DFT-HSE06 predicts that C(N) in β-trisilicon tetranitride (charge 0, spin 1/2, on the N site with 3 Si at a mean 1.73 Å, about C3h symmetry, nucleus: N with 3 Si at 1.74 Å, 2.84 Å from the atom with the most spin, mean of 2 alike) has a ¹⁴N A-tensor eigenvalue of smallest magnitude of 3.77 MHz, a ¹⁴N principal hyperfine coupling constant (middle by magnitude) of 3.77 MHz, a principal ¹⁴N hyperfine coupling constant of largest magnitude of 14.3 MHz and a core-polarization correction to the ¹⁴N Fermi-contact hyperfine coupling of -3.31 MHz.

HSE06 on r2SCAN geometries gives an O atom (bonded to 3 Ga; 3.49 Å from the defect) at an O vacancy (charge +2; the missing O was bonded to 3 Ga; nearest metals Ga at 2.5 Å, Ga at 2.6 Å, Ga at 2.8 Å, Zn at 3.5 Å and Ga at 3.6 Å) in amorphous 1:2:1 indium-gallium-zinc oxide (remark: such values missed their lab check; a learned potential made the glass; includes a lasting rearrangement of the glass) a ¹⁷O quadrupolar coupling constant C_Q of 5.79 MHz.

DFT-HSE06 predicts that Ni(i) in zincblende Ge0.5Si0.5 [F-43m] (modeled as ordered, uncharged defect) (remark: rough, as an atom is too loosely held to be harmonic) has an on-site spring constant k_min of nickel in the most compliant direction of 1.1 eV/Å², an on-site force constant of Ni along the intermediate principal axis of 6.6 eV/Å² and a largest eigenvalue of the on-site force-constant matrix of Ni of 6.6 eV/Å².

RPBE//r2SCAN+rVV10 gives the reaction Hf-O-H* + SiH3(NiPr2) → Hf-O-SiH3* + HNiPr2 (next cycle's ligand exchange; following O-H* + HfCl4 → O-HfCl3* + HCl and then O-HfCl3* + H2O → O-HfCl2(OH)* + HCl and then O-HfCl2(OH)* + H2O → O-HfCl(OH)2* + HCl and then O-HfCl(OH)2* + H2O → O-Hf(OH)3* + HCl; the grafted Hf is bonded to one O and one OH of the surface) on hydroxylated α-cristobalite SiO2(101) with 4.9 single silanols per nm² (1.63 nm² supercell) (remark: r2SCAN+rVV10 missed its lab check on barriers) an activation energy with respect to the adsorbed reactant of 0.66 eV, a saddle-point energy relative to the separated reactants of 0.94 eV, an energy barrier of the reverse surface reaction, from adsorbed products of 1.24 eV and an overall kinetic barrier for reaction and desorption (largest cumulative climb between any state and a later one) of 0.94 eV.

r2SCAN on r2SCAN+rVV10 geometries predicts that a C atom (bonded to 2 H and 2 C) of gaseous 1-isopropylcyclopentadiene (iPrCpH) (free molecule) has a C Bader charge (ground state) of -0.06 e and a QTAIM charge of C in the presence of the core hole, including the hole's charge of -1.15 e.

CCSD(T)//ωB97X-D3(BJ) gives the gas-phase EI fragmentation pathway CH2FI + e⁻ → CH2F + I⁺ + 2e⁻ a thermochemical threshold at 0 K of 12.48 eV.

r2SCAN+rVV10 gives an unsupported (100) thin film of β-phase (C2/m) Ga2O3 with a thickness of 6 cation layers (indexed on a 12.2 × 3.0 × 5.8 Å cell, 2×1 cell, with 1 × (O added as a peroxide) on each face per 35 Å² cell) (remark: not checked against measurements) an ECoN in cation layer 1 from the surface (mean of both sides) of 4.5, an ECoN in cation layer 2 from the surface (mean of both sides) of 4.9 and an ECoN in cation layer 3 from the surface (mean of both sides) of 4.9.

r2SCAN+rVV10 gives pseudomorphic Os/TiN(100) with a clean substrate surface (film thickness 1 ML) a work function, φ of 4.68 eV, a shortest distance between the first layer and substrate N atoms of 1.95 Å, a net atomic charge from Bader analysis, per first-layer atom of -0.22 e, a layer-resolved Hirshfeld spin moment per atom of the top layer, absolute value of 0.00 μB and a d-band center (εd) of the topmost layer relative to EF of -1.16 eV.

one-shot HSE06 on r2SCAN+rVV10 orbitals and geometries gives a free-standing (0001) film of 6 cation layers cut from wurtzite (P63mc) GaN (2×2 cell, with 3 × (OH⁻ added on the positive face and H⁺ added on the negative face) per 35 Å² cell) (remark: this method missed its lab check; sensitive to the arrangement of H; the k-mesh can miss a band edge) an ionisation energy I from bulk Ev at the surface with positive bound charge of 7.53 eV and an ionization energy from the bulk VBM at the negative polar surface of 4.82 eV.

LC-ωPBE-D3(BJ)/SMD//B3LYP-D4 gives Ge–O bond cleavage in GeH2(SiH3)-OH (a cluster model of SiGe) by HF2⁻ in aqueous solution (with 3 extra explicit water molecules and 1 M etchant, via an associative route) (remark: this method missed its lab check; the change with temperature is unreliable) a common logarithm of the transition-state theory (TST) rate per bond per second in 1 molar etchant at 80 °C of 3.6.

B2GP-PLYP-D3(BJ)//ωB97X-D3(BJ) gives the gas-phase ion-pair formation e⁻ + BCl(NEtMe) → BCl⁻ + NEtMe⁺ (rearranged) + e⁻ (remark: not checked against measurements) a thermochemical threshold at 0 K of 8.99 eV.

r2SCAN-D4//ωB97X-D3(BJ) predicts that gaseous OsF6 (name: osmium hexafluoride) (remark: not checked against measurements) has a vertical IE of 11.77 eV, an AIE of 11.76 eV, a VEA of 4.52 eV, an adiabatic EA of 4.87 eV and a vertical electron detachment energy of the anion of 5.16 eV.